First-principles data

When MnAuAg in I4mm is calculated with LDA (remark: doubtful: it includes the strain energy of another functional's geometry), the ΔHf is 0.20 eV per atom.
When Rb2WBr6 in Fm-3m, #225 is calculated with r2SCAN+SOC (remark: doubtful: it includes the strain energy of another functional's geometry), the ΔHf is -1.32 eV per atom. Experimentally, it has a formation enthalpy of -1106 kJ/mol (single crystal, 298 K).
We ran r2SCAN+rVV10 on Sr3BeN2O in P4/mmm and found that its ΔHf is -1.60 eV per atom.
When W2Mo5CrN8 in P3m1, #156 is calculated with PBEsol, the ΔHf is -0.54 eV per atom.
When trinickel boride in Cmcm, #63 is calculated with SevenNet-l3i5 (machine-learned potential), the ΔHf is -0.27 eV per atom. When Ni3B (orthorhombic, Pnma) is measured, the formation enthalpy is -88.9 kJ/mol (298 K).
We ran r2SCAN on Ta2NbWRu2 in Cmmm, #65 and found that its ΔHf is -0.31 eV per atom.
When NaTlO2 in I41/amd is calculated with SevenNet-l3i5+D3(BJ) (machine-learned potential), the ΔHf is -1.16 eV per atom.
We ran r2SCAN on Hg2Mg3STe2Se2 in Pm and found that its ΔHf is -0.83 eV per atom.
We ran LDA on TaPd in P4/mmm, #123 (remark: doubtful: it includes the strain energy of another functional's geometry) and found that its ΔHf is -0.32 eV per atom.
We ran PBEsol on MnCo2Pd3Ni9 in Cm and found that its ΔHf is 0.07 eV per atom.
We ran PBEsol on VFe2Pd2Pt4 in Cm, #8 (remark: doubtful) and found that its ΔHf is -0.30 eV per atom.
We ran r2SCAN+rVV10 on Co2Pt2Ni3 in R-3m, #166 (remark: doubtful: it includes the strain energy of another functional's geometry) and found that its ΔHf is 0.02 eV per atom.
We ran r2SCAN+D3(BJ)+SOC on TiNb2N3 in P-6m2, #187 (remark: doubtful: it includes the strain energy of another functional's geometry) and found that its ΔHf is -1.48 eV per atom.
When Ti2Pd5 in C2/c, #15 is calculated with HSE06 (remark: doubtful: it includes the strain energy of another functional's geometry), the ΔHf is -0.68 eV per atom.
When CaTi2In3Ga in Fmm2, #42 is calculated with PBEsol, the ΔHf is -0.32 eV per atom.
When tungsten digermanide in I4/mmm, #139 is calculated with r2SCAN, the ΔHf is 0.13 eV per atom.